DFT results

Tl3USn2Se6 (C2/m) by r2SCAN+rVV10 -> minimum uranium–selenium bond distance d_min 2.76 Å, minimum tin–selenium bond distance d_min 2.97 Å, minimum thallium–selenium bond distance d_min 3.23 Å
Pd3Hf2Sc (Imma) by r²SCAN -> mean atoms-in-molecules (AIM) charge on Sc 1.56 e, mean atoms-in-molecules (AIM) charge on Hf 1.66 e, mean atoms-in-molecules (AIM) charge on Pd -1.62 e
Cu4Pd15Sc (P4/mmm) by r²SCAN -> reflectivity at 450 nm 61 %, reflectivity at 550 nm 63 %, reflectivity at 633 nm 65 %, reflectivity at 650 nm 65 %
SnPd5 (Cmmm) by r²SCAN -> elastic tensor component C44 82.0 GPa, elastic tensor component C55 54.3 GPa, elastic tensor component C66 77.0 GPa
WV3Zr2 (R-3m) by r²SCAN -> magnetisation μ0M 0.041 T, Fermi-level spin polarization -1 %
C18H20CuN6O8 (P-1) by r2SCAN+rVV10 -> elastic tensor component C24 -4.3 GPa, elastic tensor component C25 4.8 GPa, elastic tensor component C26 0.1 GPa, elastic tensor component C34 -37.6 GPa, elastic tensor component C35 30.7 GPa, elastic tensor component C36 -9.6 GPa
RhNi2Ba8 (C2/m) by r2SCAN+rVV10 -> magnetization M 0.0 μ_B/atom
KRu2(P2O7)2 (P-1) by r²SCAN -> magnetization M 0.1 μ_B/atom
PuPa2Ce3P6 (C2/m) by r²SCAN -> E_form -1.6 eV per atom
C5H5BBrF4N (C2/c) by r2SCAN+rVV10 -> B-site Vzz 0.092 ×10²¹ V/m², asymmetry parameter of the electric field gradient at B 0.74, absolute value of eQV_zz/h at the boron nucleus 0.090 MHz, highest nuclear quadrupole resonance frequency of boron 0.049 MHz, N-site Vzz 1.93 ×10²¹ V/m², asymmetry parameter of the electric field gradient at N 0.57
ordered Zr0.8Ti0.2Ru (P4/mmm) by r²SCAN -> interband contribution to ε2 at 0.5 eV 23, interband contribution to ε2 at 0.75 eV 36, interband contribution to ε2 at 1 eV 26, interband contribution to ε2 at 1.25 eV 24, interband contribution to ε2 at 1.5 eV 24, interband contribution to ε2 at 2 eV 25
Mn2NiTl2O6 (R-3) by r2SCAN+U+rVV10 -> basal-plane hole effective mass 0.37 m₀, c-axis hole effective mass 0.52 m₀